Within r²SCAN, calcium orthostannate in Pbam is found to have an electron DOS mass of 0.394 m_0, a lightest principal electron mass of 0.328 m_0, a maximum directional electron effective mass of 0.464 m_0, a vertical energy gap from the conduction band edge to the next band up of 1.55 eV, a hole DOS mass of 7.238 m_0 and a hole effective mass in the lightest direction of 2.162 m_0.
aluminum monosulfide in P63/mmc was studied in r²SCAN+rVV10, where its electron DOS mass equals 1.22 m_0, its lightest principal electron mass equals 0.51 m_0, its maximum directional electron effective mass equals 0.62 m_0, its vertical energy gap from the conduction band edge to the next band up equals 0.46 eV, its hole DOS mass equals 3.16 m_0 and its hole effective mass in the lightest direction equals 0.28 m_0.
Within r²SCAN+rVV10, ZnBa2TeO6 in Fm-3m is found to have an electron DOS mass of 0.24 m_0, a lightest principal electron mass of 0.25 m_0, a maximum directional electron effective mass of 0.25 m_0, a vertical energy gap from the conduction band edge to the next band up of 4.10 eV, a hole DOS mass of 7.05 m_0 and a hole effective mass in the lightest direction of 2.17 m_0.
Within r²SCAN, iron(III) selenide in Cc is found to have an electron DOS mass of 6.479 m_0, a lightest principal electron mass of 1.655 m_0, a maximum directional electron effective mass of 10.095 m_0, a vertical energy gap from the conduction band edge to the next band up of 0.36 eV, a hole DOS mass of 2.316 m_0 and a hole effective mass in the lightest direction of 0.844 m_0.
SnBi12O20 in I23 was studied in r²SCAN, where its electron DOS mass equals 1.50 m_0, its lightest principal electron mass equals 0.72 m_0, its maximum directional electron effective mass equals 0.72 m_0, its vertical energy gap from the conduction band edge to the next band up equals 0.00 eV, its hole DOS mass equals 2.54 m_0 and its hole effective mass in the lightest direction equals 1.35 m_0.
silver antimony selenide in C2/c was studied in r²SCAN, where its electron DOS mass equals 1.23 m_0, its lightest principal electron mass equals 0.37 m_0, its maximum directional electron effective mass equals 3.38 m_0, its vertical energy gap from the conduction band edge to the next band up equals 0.11 eV, its hole DOS mass equals 1.68 m_0 and its hole effective mass in the lightest direction equals 0.53 m_0.
CoSrO2 in Fmmm was studied in r²SCAN, where its electron DOS mass equals 1.55 m_0, its lightest principal electron mass equals 0.65 m_0, its maximum directional electron effective mass equals 7.15 m_0, its vertical energy gap from the conduction band edge to the next band up equals 0.35 eV, its hole DOS mass equals 5.26 m_0 and its hole effective mass in the lightest direction equals 1.88 m_0.
Within r²SCAN+rVV10, mercurous tungstate in C2/c is found to have an electron DOS mass of 1.75 m_0, a lightest principal electron mass of 0.25 m_0, a maximum directional electron effective mass of 2.92 m_0, a vertical energy gap from the conduction band edge to the next band up of 0.35 eV, a hole DOS mass of 1.17 m_0 and a hole effective mass in the lightest direction of 0.40 m_0.
TeSe5 in C2 was studied in r²SCAN, where its electron DOS mass equals 0.20 m_0, its lightest principal electron mass equals 0.10 m_0, its maximum directional electron effective mass equals 0.18 m_0, its vertical energy gap from the conduction band edge to the next band up equals 1.59 eV, its hole DOS mass equals 1.46 m_0 and its hole effective mass in the lightest direction equals 0.20 m_0.
Within r²SCAN, Pb2Na2O3 in I213 is found to have an electron DOS mass of 1.42 m_0, a lightest principal electron mass of 0.39 m_0, a maximum directional electron effective mass of 0.39 m_0, a vertical energy gap from the conduction band edge to the next band up of 1.00 eV, a hole DOS mass of 0.22 m_0 and a hole effective mass in the lightest direction of 0.23 m_0.
Tl2SrS2 in R-3m was studied in r²SCAN, where its electron DOS mass equals 2.79 m_0, its lightest principal electron mass equals 1.00 m_0, its maximum directional electron effective mass equals 1.02 m_0, its vertical energy gap from the conduction band edge to the next band up equals 0.32 eV, its hole DOS mass equals 0.42 m_0 and its hole effective mass in the lightest direction equals 0.25 m_0.
ZnRbP in P4/nmm was studied in r²SCAN+rVV10, where its electron DOS mass equals 0.40 m_0, its lightest principal electron mass equals 0.17 m_0, its maximum directional electron effective mass equals 2.39 m_0, its vertical energy gap from the conduction band edge to the next band up equals 1.01 eV, its hole DOS mass equals 2.01 m_0 and its hole effective mass in the lightest direction equals 0.34 m_0.
barium tellurite in R3m was studied in r²SCAN+rVV10, where its electron DOS mass equals 1.51 m_0, its lightest principal electron mass equals 0.44 m_0, its maximum directional electron effective mass equals 0.79 m_0, its vertical energy gap from the conduction band edge to the next band up equals 0.00 eV, its hole DOS mass equals 3.22 m_0 and its hole effective mass in the lightest direction equals 0.77 m_0.
Within r²SCAN+rVV10, TlLaSe2 in R-3m is found to have an electron DOS mass of 3.19 m_0, a lightest principal electron mass of 1.03 m_0, a maximum directional electron effective mass of 2.16 m_0, a vertical energy gap from the conduction band edge to the next band up of 0.39 eV, a hole DOS mass of 0.37 m_0 and a hole effective mass in the lightest direction of 0.26 m_0.
VMnCs2Br6 in Fm-3m was studied in r²SCAN+U+rVV10, where its electron DOS mass equals 0.89 m_0, its minimum energy separation to the next conduction band for states near the CBM equals 1.17 eV, its lightest principal electron mass equals 0.69 m_0, its maximum directional electron effective mass equals 0.69 m_0, its vertical energy gap from the conduction band edge to the next band up equals 1.41 eV and its hole DOS mass equals 9.04 m_0.
Within r²SCAN, LiCrSe2 in P-3m1 is found to have an electron DOS mass of 1.97 m_0, a lightest principal electron mass of 0.67 m_0, a maximum directional electron effective mass of 0.99 m_0, a vertical energy gap from the conduction band edge to the next band up of 0.54 eV, a hole DOS mass of 3.63 m_0 and a hole effective mass in the lightest direction of 1.10 m_0.